DFT results

r2SCAN+rVV10 run on LiLa3Se4 in Cmmm finished: formation energy per atom = -2.11 eV per atom
r2SCAN run on Cu6GeWS8 in F-43m finished: formation energy per atom = -0.48 eV per atom
r2SCAN run on GeSi3 in I-42d finished: formation energy per atom = 0.01 eV per atom
r2SCAN+rVV10 run on Ta3Nb in Fm-3m finished: formation energy per atom = 0.00 eV per atom
r2SCAN run on AgAl8 in I4/mmm finished: formation energy per atom = 0.03 eV per atom
r2SCAN run on V3GeC2 in P63/mmc finished: formation energy per atom = -0.54 eV per atom
r2SCAN+U run on Ba4Mo3O10 in I4/mmm finished: formation energy per atom = -2.68 eV per atom
r2SCAN run on Al2GeTe in I-42d finished: formation energy per atom = -0.27 eV per atom
r2SCAN run on BiTi2O2 in I4/mmm finished: formation energy per atom = -2.06 eV per atom
r2SCAN+rVV10 run on Ag2HgGeSeS3 in Pc finished: formation energy per atom = -0.28 eV per atom
r2SCAN run on Y8C5 in C2/m finished: formation energy per atom = -0.37 eV per atom
rev-vdW-DF2 run on Nb3C2 in R-3m finished: formation energy per atom = -0.61 eV per atom
r2SCAN run on Ti3Sn2O10 in Cmm2 finished: formation energy per atom = -2.71 eV per atom
r2SCAN run on Na2ZnPtO4 in P2/c finished: formation energy per atom = -1.41 eV per atom
r2SCAN run on Mn3GaC in Pm-3m finished: formation energy per atom = -0.16 eV per atom
r2SCAN run on Li2ZrWO6 in R3 finished: formation energy per atom = -2.77 eV per atom
r2SCAN+D4 run on YB in R-3m finished: formation energy per atom = -0.43 eV per atom
r2SCAN run on Rh2MoO6 in P42/mnm finished: formation energy per atom = -1.43 eV per atom
r2SCAN run on pyrochlore bismuth tin oxide in Fd-3m finished: formation energy per atom = -1.61 eV per atom
r2SCAN run on Co4InO8 in F-43m finished: formation energy per atom = -1.31 eV per atom
r2SCAN run on sodium orthostannate in P-1 finished: formation energy per atom = -1.71 eV per atom
HSE06 run on Cu2InAlSe4 in I-4 finished: formation energy per atom = -0.70 eV per atom
r2SCAN run on PrRh5P2 in Immm finished: formation energy per atom = -0.91 eV per atom
r2SCAN+U run on Ti2VO5 in Cmcm finished: formation energy per atom = -3.02 eV per atom
HSE06 run on La3BiO6 in Ibca finished: formation energy per atom = -2.90 eV per atom
r2SCAN run on Ca2CdZn2S5 in I-4m2 finished: formation energy per atom = -1.35 eV per atom
r2SCAN+rVV10 run on Sb8Te3 in R-3m finished: formation energy per atom = -0.06 eV per atom
r2SCANh run on CaLaFeMoO6 in Pc finished: formation energy per atom = -2.74 eV per atom
r2SCAN run on Y3Ge6N11 in P4bm finished: formation energy per atom = -0.67 eV per atom
r2SCAN+D4 run on NbSe5 in Cmcm finished: formation energy per atom = -0.48 eV per atom
r2SCAN run on KNd2NbO6 in C2/m finished: formation energy per atom = -3.25 eV per atom
r2SCAN run on MgCuZn in Imma finished: formation energy per atom = -0.21 eV per atom